Crystal, Case, Theory, Remark, Result
α-cristobalite SiO2(101) slab with single (Q3) silanols at a coverage of 4.9 nm⁻², "O atom (in C4H9O2Sb; bonded to C and Sb; accepting an H bond from O; one of 2 alike) of the adsorbed product of the step O-Sb(OEt)2* + H → O-Sb(OEt)(OCHMe)* + H2 (earlier: Sb(OEt)3 binds at O-H and loses OEt as EtOH), coverage 0.61 per nm²", r2SCAN ΔSCF on r2SCAN+rVV10 geometries, "its lab check passed, but had no case like this; the product may have lower forms; less sure, as electrons probably drifted into a level that the hole pulls down", "EB(O 1s) (adsorbate-free surface E_vac = 0, calibrated to one experimental line) 537.16 eV; O 1s CLS relative to the substrate component -0.81 eV; O 1s final-state shift vs. the substrate line -0.76 eV"
bare monoclinic-phase HfO2 (001) substrate, "surface O atom (bonded to 2 Hf, and to Cl of the adsorbate; 0.1 Å above the adsorbate-free surface's top heavy atom) beside intact adsorbed Cl2, coverage 0.95 per nm²", r2SCAN ΔSCF on r2SCAN+rVV10 geometries, "its lab check passed, but had no case like this; the surface is metastable, as it has a lower form; partly dissociated, with a bond stretched by over 18%; at best metastable, as a reacted form is lower; a bond of the surface opens", "EB(O 1s) (adsorbate-free surface E_vac = 0, calibrated to one experimental line) 536.81 eV; O 1s CLS relative to the substrate component 0.76 eV; O 1s XPS shift due to initial-state effects, measured from the substrate's own peak 1.21 eV; O 1s final-state shift vs. the substrate line -0.45 eV"